Computed values

Compound; Symmetry; Method; Result
Ru₂AuAl₃; P4/mmm; DFT (r2SCAN); cell volume per atom 14.0 A^3/atom
Sc₃Ir₂In₄; P6̄; DFT (r2SCAN); "elastic modulus c11 178 GPa; elastic modulus c12 78.1 GPa; elastic modulus c13 74.3 GPa; elastic modulus c33 108 GPa; elastic modulus c44 65.1 GPa"